- intermediate in the aqueous oxidation of the Si-H bond of Si(SiH3)3-H (a cluster model of silicon) by HO2⁻, 2 further explicit waters, etchant at 1 mol/L, multistep oxidation; at this point: adduct: ωB97M-V/SMD//B3LYP-D4 Wiberg bond index of the Si–H bond to the leaving group 0.69, partial charge on the central Si from IAO population analysis 0.27 e, IAO charge q(H) of the leaving atom -0.29 e, Si-O Wiberg bond order (new bond) 0.36
- 2H-CdS (P6₃mc) with Ga substituting for 1.39% of the Cd, 2.8×10²⁰ cm⁻³, ordered neutral dopants, r2SCAN+rVV10 lattice parameters of the pristine host, spin-orbit coupling neglected: DFT (r2SCAN) (remark: not checked against measurements) number of free electrons donated by each dopant atom 1
- monoclinic (P21/c) Hf0.5Zr0.5O2 with Sc on 12.5% of the cation sites and W on 6.25% of the cation sites, stress-free, one quasi-random Hf13Zr13Sc4W2O64 cell: HSE06 on r2SCAN+rVV10 geometries (remark: not checked against measurements) energy above the polar orthorhombic phase (Pca2_1) -69.3 meV per formula unit
- superlattice of alternating (001) layers of perovskite BaTiO₃ and BaSnO₃, repeating sequence of 2 then 2 cation planes, unstressed cell: DFT (PBEsol) (remark: not checked against measurements) energy with respect to 0.5 BaTiO₃ + 0.5 BaSnO₃ in their perovskite phases 10.0 meV per formula unit
- gaseous Zr(OH)3, name: trihydroxozirconium: G0W0@ωB97X-D3(BJ)//ωB97X-D3(BJ) (remark: not checked against measurements) negative of the energy of occupied level 1 relative to vacuum, counted from the highest, degenerate levels grouped 6.4 eV, negative of the energy of occupied level 2 relative to vacuum, counted from the highest, degenerate levels grouped 11.4 eV, negative of the energy of occupied level 3 relative to vacuum, counted from the highest, degenerate levels grouped 12.0 eV, negative of the energy of occupied level 4 relative to vacuum, counted from the highest, degenerate levels grouped 16.3 eV, negative of the energy of occupied level 5 relative to vacuum, counted from the highest, degenerate levels grouped 17.0 eV, negative of the energy of occupied level 6 relative to vacuum, counted from the highest, degenerate levels grouped 29.6 eV
- bond-breaking step CH₃OH* → CH₃O* + hydrogen adatom on ruthenium (10-15) with a preadsorbed CO density of 8.9 nm⁻², simulation cell of 1.35 nm² in the surface plane: harmonic transition-state theory on RPBE//rev-vdW-DF2 (remark: the layer rearranges into a higher form than its reference, and a lower one may exist; the search may have missed a lower arrangement of the layer) log10 of the reverse rate constant in s⁻¹ at 300 °C, per site at unit coverages 4.9
- β-Ga₂O₃, titanium at the gallium position complexed with beryllium at the gallium position (Ti_Ga–Be_Ga), energetically preferred configuration in each charge state: DFT (r2SCAN) (remark: the supercell may bias an open shell's anisotropy; not checked against measurements) linear strain dependence of the formation energy under in-plane biaxial tension on (001), defect charge +1, Fermi level pinned at the valence band edge 110 meV/%, first derivative of the defect formation energy with respect to tensile strain, [100] uniaxial stress, q = +1, Fermi level pinned at the top of the valence band 29 meV/%
- cubic ordered Ga₀.₈₇₅Al₀.₁₂₅As (No. 216), tellurium at the arsenic position (Te_As), ordered alloy, 16e site, CN = 4 (Ga), mean bond 2.46 Å: r2SCAN with HSE06 band edges + a hydrogenic model with r2SCAN's band mass (remark: spin-orbit coupling matters here, and is left out; this method missed its lab check) (1+/0) thermodynamic transition level above the valence band edge 1.48 eV, (1+/0) thermodynamic transition level below the conduction band edge 0.01 eV
- the aqueous half-reaction [Cu(C6H4O2)2]²⁻ + e⁻ ⇌ [Cu(C6H4O2)2]³⁻, ligand, in any protonation state: catecholate: ωB97M-V/SMD//B3LYP-D4 with 12 explicit outer waters (remark: the method's mean absolute error on like measurements is 0.19 V) standard half-cell reduction potential versus SHE -0.94 V
- Ge dangling bond (backed by three Si) with N in place of the Ge near the interface of SiO2 on relaxed Si0.75Ge0.25(001), d_int = 0.6 Å (in Si₀.₇₅Ge₀.₂₅, from interface #2): DFT (r2SCAN) (remark: one site in one model; not checked against measurements) passivation reaction energy (negative if exothermic) exchanging atoms with N2 molecules and Ge (Fermi level at mid-gap of Si0.75Ge0.25) -1.09 eV
- first reaction intermediate formed when HF breaks the Ga-As bond of Ga(OH)₂(H₂O)-AsH₂ (a model cluster for GaAs) in water, 6 further explicit waters, etchant at 1 mol/L, a path on which the metal first binds the new group; at this point: with the bond whole and a new group other than water on the metal: ωB97M-V/SMD//B3LYP-D4 Wiberg bond index of the Ga–As bond to the leaving group 0.98, partial charge on the central Ga from IAO population analysis 1.10 e, IAO charge q(As) of the leaving atom -0.11 e, Ga-F Wiberg bond order (new bond) 0.52
- In-Ga-O in the amorphous phase (In:Ga at. ratio 1:5), O atom (bonded to 3 Ga; 3.62 Å from the defect) at an O vacancy holding one H (charge -1; as H on metal; the missing O was bonded to 1 In and 2 Ga; nearest metals Ga at 1.7 Å, In at 1.9 Å, Ga at 2.1 Å, Ga at 3.1 Å and Ga at 3.6 Å): DFT (r2SCAN) (remark: such values missed their lab check; a learned potential made the glass; metals trap two of the electrons, and in HSE06 such forms are almost never as stable as charge +1; the sign means little, as η is near 1) C_Q (e²qQ/h) of ¹⁷O -5.33 MHz, asymmetry parameter η of the electric field gradient tensor 0.94
- transition state of the gas-phase protolysis Cu(P(CH3)3)Cp + HCOOH → Cu(P(CH3)3)(HCOO) + CpH, S = 0 pathway: ωB97X-D3(BJ) magnitude of the imaginary vibrational frequency 1278 cm-1, Hirshfeld fragment charge (first reactant) 0.22 e
- ruthenium diffusion along the (001) Σ5 twist boundary in fcc Ir: DFT (PBEsol) (remark: the same calculation in r2SCAN missed its lab check; not relaxed in its magnetic state) minimum activation energy over directions, referenced to bulk diffusion -1.92 eV, activation energy of the triple product sδD_gb minus that of bulk diffusion (easiest direction) -1.97 eV
- gaseous CoH(EtCp): ωB97X-D3(BJ) magnitude of the dipole moment 1.73 D
- baddeleyite-type HfO₂, selenium at the oxygen position (Se_O), charge +3, spin 1/2, on the O site with 3 Hf at a mean 2.08 Å, about C1 symmetry, nucleus: Hf with 6 O at 2.00 to 2.30 Å and 1 Se at 2.55 Å, 2.55 Å from the atom with the most spin: DD-PBE0 on HSE06 geometries (remark: this charge is never the stable one; the isotropic part lacks core polarization) A_iso(¹⁷⁷Hf) -7.66 MHz, dipolar ¹⁷⁷Hf hyperfine coupling constant T (A∥ = a_iso + 2T) 0.73 MHz